First-principles data

monoclinic ZrO2 in P21/c, La on Zr's site next to Nb on Zr's site, charge 0, atom: Nb with 7 O at 1.88 to 2.26 Å, part of the defect by HSE06 ΔSCF on r2SCAN geometries (remark: such values missed their lab check, which had only other elements) => Nb 3d BE shift referenced to the niobium-on-zirconium defect with charge +1 -0.32 eV